{"compound": "FeIn2O5H", "space_group": "No. 156", "method": "r2SCAN+rVV10, by a search for non-collinear orders", "total magnetic moment allowing for noncollinear order [μB per formula unit]": 0.00}
{"compound": "RhVGe", "space_group": "No. 62", "method": "r2SCAN", "enthalpy of formation [eV/atom]": -0.53}
{"compound": "HfNi2BaO6", "space_group": "No. 71", "method": "r2SCAN+U", "ρ_calc [g/cc]": 6.81}
{"compound": "Fe11Co2Rh3", "space_group": "Pm-3m", "method": "r2SCAN", "ρ_calc [g/cc]": 8.82, "decomposition energy (negative if stable) [meV per atom]": 23, "energy of cohesion [eV/atom]": 4.98, "D(EF) [per eV per atom]": 0.41}